Simulation summary

tetragonal CHN, at a pressure of 4 GPa by MACE-MPA-0+D3(BJ) (machine-learned potential) → volume 9.1 Å³/atom
trigonal VTaSiC3 (P3m1), +1% axial strain in the [1-100] direction by DFT-PBEsol → density of states within about 0.2 eV of the Fermi level 0.458 states/eV per atom, energy relative to the unstrained cell 0.987 meV/atom, uniaxial stress, positive in tension 2.808 GPa